Simulation summary

[r2SCAN+rVV10] Zn2Ca2Br (space group P63/mmc): volume = 25 Å³/atom
[DFT-r2SCAN] Tc4Rh3B4 (space group Fmmm): volume = 11 Å³/atom
[DFT-r2SCAN] TiHfCa2O6 (space group R3): volume = 12 Å³/atom
[r2SCAN+rVV10] Be2KSb2 (space group I4/mmm): volume = 23 Å³/atom